We ran r²SCAN+U on Ruddlesden–Popper Sr3V2O7 and found that its largest atomic moment is 0.75 μB, its magnetisation is 0.00 T and its lead of parallel spins over the best other order is -35 meV per magnetic atom.

When monoclinic LaBiMn2O6 (space group Cc) is calculated with r²SCAN+U, the largest atomic moment is 3.46 μB, the magnetisation is 0.77 T, the size of the spin polarisation at Fermi level is 100 % and the lead of parallel spins over the best other order is 59 meV per magnetic atom.

When orthorhombic HfCr6Be6 (space group Immm) is calculated with r2SCAN, the largest atomic moment is 2.56 μB, the magnetisation is 0.00 T, the size of the spin polarisation at Fermi level is 0.0 % and the lead of parallel spins over the best other order is -237 meV per magnetic atom.

When monoclinic Ba3CoO4 (space group P2_1/m) is calculated with r²SCAN+U, the largest atomic moment is 2.32 μB, the magnetisation is 0.23 T and the lead of parallel spins over the best other order is 1 meV per magnetic atom.